Calculated properties

With transition-state theory on r2SCAN+rVV10, we obtain for the reaction GeH3CH3(g) → GeH2CH3* + H* (dissociative adsorption) at neighbouring atoms of two dimers in one row (bare Si and bare Si) on Si(001)-(2×1):H surface, apart from the reacting sites (A = 2.36 nm² per surface cell) (remark: this method missed its lab check on barriers) a common logarithm of the barrier-crossing frequency per free site, in s⁻¹, from the gas at 1 Torr and 400 °C of 3.5, a common logarithm of the barrier-crossing frequency per free site, in s⁻¹, from the gas at 1 Torr and 600 °C of 3.2, a common logarithm of the barrier-crossing frequency per free site, in s⁻¹, from the gas at 1 Torr and 800 °C of 3.0, a common logarithm of the barrier-crossing frequency per free site, in s⁻¹, from the gas at 1 Torr and 1000 °C of 2.9, a lg(k/s⁻¹), adsorbed state → TS, at 400 °C of 11.5 and a lg(k/s⁻¹), adsorbed state → TS, at 600 °C of 11.6.
Calculations on the etch step H2O2(g) → H2O (near the surface, with no covalent bond to it) + O (on the site's neighbour Si and a further Ge), with the surface's Si-Ge parted (the first reaction of H2O2 near the Si-Si back bond of (*Ge)(*GeH)(*Si)SiH) on H/Si0.5Ge0.5(100)-(2×1) at a coverage of one H on each dimer atom (near the site: one Si that starts bonded to Si at 2.36, Si at 2.36, Si at 2.39 and Ge at 2.41 Å, 1.22 nm² cell) with transition-state theory on RPBE//r2SCAN+rVV10 (remark: r2SCAN+rVV10 missed its lab check on barriers; another bond may react more easily; one random arrangement of the alloy) yield a log10 of the elementary-step rate per free surface site in s⁻¹ from the gas at p = 1 Torr and T = 25 °C of -13.4, a log10 of the elementary-step rate per free surface site in s⁻¹ from the gas at p = 1 Torr and T = 250 °C of -6.4 and a log10 of the elementary-step rate per free surface site in s⁻¹ from the gas at p = 1 Torr and T = 600 °C of -2.5.
Calculations on the reaction SiH3(g) + H* → SiH4(g) (abstraction by a radical) at a surface C atom on H/diamond(001)-(2×1) (A = 1.01 nm² per surface cell) with transition-state theory on rev-vdW-DF2//r2SCAN+rVV10 (remark: r2SCAN+rVV10 missed its lab check on barriers) yield a common logarithm of the barrier-crossing frequency per free site, in s⁻¹, from the gas at 1 Torr and 700 °C of 1.6, a common logarithm of the barrier-crossing frequency per free site, in s⁻¹, from the gas at 1 Torr and 900 °C of 2.1 and a common logarithm of the barrier-crossing frequency per free site, in s⁻¹, from the gas at 1 Torr and 1100 °C of 2.5.
With transition-state theory on ωB97M-V//r2SCAN+rVV10, we obtain for the reaction O-Cr(acac)2* + H2O → O-Cr(OH)(acac)* + Hacac (co-reactant's ligand exchange; following O-H* + Cr(acac)3 → O-Cr(acac)2* + Hacac; the grafted Cr is bonded to one O and one OH of the surface) on α-cristobalite SiO2(101) surface with a single-silanol density of 4.9 nm⁻² (A = 1.63 nm² per surface cell) (remark: r2SCAN+rVV10 missed its lab check on barriers; a lower path may exist; the products lie above the transition state; the saddle may be that of another motion) a common logarithm of the barrier-crossing frequency per free site, in s⁻¹, from the gas at 1 Torr and 100 °C of -3.6, a common logarithm of the barrier-crossing frequency per free site, in s⁻¹, from the gas at 1 Torr and 200 °C of -2.6, a common logarithm of the barrier-crossing frequency per free site, in s⁻¹, from the gas at 1 Torr and 300 °C of -1.9, a common logarithm of the barrier-crossing frequency per free site, in s⁻¹, from the gas at 1 Torr and 400 °C of -1.3, a lg(k/s⁻¹), adsorbed state → TS, at 100 °C of -2.2 and a lg(k/s⁻¹), adsorbed state → TS, at 200 °C of 1.0.